First-principles data

| Compound | Symmetry | Case | Functional | Remark | Result |
|---|---|---|---|---|---|
| 2×1-reconstructed (100) face of germanium with each row consisting of identically oriented OH–Ge–Ge–H dimers | - | band of the bend of OH bonded to Ge (the higher in wavenumber of 2 such; one mode per cell) at the reacting site after the step O-H* + HfCl4 → O-HfCl3* + HCl, cell area 1.3 nm² | rev-vdW-DF2 | the product may have lower forms | harmonic wavenumber 990 cm-1 |
| alpha-Al2O3 | R-3c | interstitial H, charge +1, C1 symmetry, local vibrational mode: the highest of 3, mainly a stretch of O-H | HSE06 at r2SCAN's lattice | rough, as the stretch pulls hard on its neighbours | harmonic wavenumber 3223 cm-1 |
| hydroxylated monoclinic HfO2(-111), with 2.3 terminal OH and 2.3 bridging OH per nm² | - | band of the symmetric N-C stretch of CH3 bonded to N (mixed with the rock of CH3 bonded to N; one mode per cell) at the reacting site after the step O-H* + SiMe2(NMe2)2 → O-SiMe2(NMe2)* + HNMe2, 1.3 nm² cell | PBEsol | such values missed their lab check in r2SCAN+rVV10; the product may have lower forms | harmonic wavenumber 908 cm-1 |
| Si(110) surface with all other sites capped by H | - | band of the rock of SiH3 bonded to Si (2 modes per cell) at the reacting site after the step Si2H6(g) → Si2H5* + H* (at two bonded surface atoms (bare Si and bare Si)), cell area 1.3 nm² | PBEsol | the product may have lower forms | intensity-weighted mean harmonic frequency 480 cm-1 |
| 4H-silicon carbide | - | complex formed by a N interstitial and the C self-interstitial, 4H polytype, charge +1, Cs symmetry, local vibrational mode: the highest of 5 | r2SCAN | - | harmonic wavenumber 1621 cm-1; harmonic wavenumber ν̃ with the defect's carbon-12 atom replaced by carbon-13 1583 cm-1; ω_harm (¹²C → ¹³C at one C 1.34 Å from defect C) 1604 cm-1 |
| alpha-cristobalite SiO₂ (101) surface carrying 4.9 × 10¹⁴ single silanols/cm² | - | band of the rock of CH2 bonded to C and N (mixed with the rock of CH3 bonded to C; rock of CH3 bonded to N; the higher in wavenumber of 2 such; one mode per cell) at the reacting site after the step O-H* + Hf(NEtMe)4 → O-Hf(NEtMe)3* + HNEtMe, cell area 1.6 nm² | r2SCAN+rVV10 | such values missed their lab check in r2SCAN+rVV10; the product may have lower forms | harmonic wavenumber 1163 cm-1 |
| β-Si3N4(0001) with 6.0 NH2 and 6.0 NH per nm² | - | band of the bend of NH bonded to two Si (mixed with the antisymmetric Si-N stretch of NH bonded to two Si; the higher in wavenumber of 2 such; one mode per cell) at the reacting site after the step N-H* + MoCl5 → N-MoCl4* + HCl, 1.5 nm² cell | rev-vdW-DF2 | such values missed their lab check in r2SCAN+rVV10; the product may have lower forms | harmonic wavenumber 1147 cm-1 |
| bixbyite indium oxide | Ia-3 | complex formed by N substituting for O and C substituting for O, charge +3, C1 symmetry, local vibrational mode: the 2nd highest of 7 | RPBE at r2SCAN's lattice | its lab check passed, but had no case like this | harmonic wavenumber 1182 cm-1 |
| gaseous RuClBr2 | - | name: dibromochlororuthenium | ωB97X-D3(BJ) | - | harmonic frequency 1 of 6 (lowest to highest) 64 cm-1; harmonic frequency 2 of 6 (lowest to highest) 69 cm-1; harmonic frequency 3 of 6 (lowest to highest) 91 cm-1; harmonic frequency 4 of 6 (lowest to highest) 280 cm-1; harmonic frequency 5 of 6 (lowest to highest) 320 cm-1; harmonic frequency 6 of 6 (lowest to highest) 424 cm-1 |
| clean (111) surface of copper | - | band of the antisymmetric Hf-Cl stretch of Cl bonded to Hf (2 modes per cell) at the reacting site after the step HfCl4 → HfCl3* + Cl*, cell area 0.9 nm² | rev-vdW-DF2 | such values missed their lab check in r2SCAN+rVV10; the product may have lower forms | intensity-weighted mean harmonic frequency 359 cm-1 |
| alpha-gallium nitride | - | complex formed by a H interstitial and Si substituting for Ga, charge 0, Cs symmetry, local vibrational mode: the 2nd highest of 11 | PBEsol at r2SCAN's lattice | - | harmonic wavenumber 1403 cm-1 |
| gaseous S3⁻ | - | doublet, anion of: trisulfur | ωB97X-D3(BJ) | - | harmonic frequency 1 of 3 (lowest to highest) 240 cm-1; harmonic frequency 2 of 3 (lowest to highest) 579 cm-1; harmonic frequency 3 of 3 (lowest to highest) 625 cm-1 |